First-principles data

The (101) face of FeCu₄Al₅ (space group P4/mmm) (5.7 Å thick) was studied in GGA-PBEsol (remark: doubtful), where its nearest-neighbor distance averaged over all atoms equals 2.459 Å, its slab thickness between the outermost nuclei equals 5.280 Å and its minimum nearest-neighbour distance equals 2.341 Å.

Within HSE06@PBE, a (0001) film of Si3N4 (about 7 Å thick) is found to have an ionisation energy of 6.61 eV.

K5Cl3Br2 (space group C2/m) was studied in r2SCAN meta-GGA, where its average electron effective mass equals 0.42 m₀.

The (001) surface of Ni3Al4 (space group C2/m) (13.7 Å film) was studied in GGA-PBE, where its surface energy σ equals 1.39 J m-2.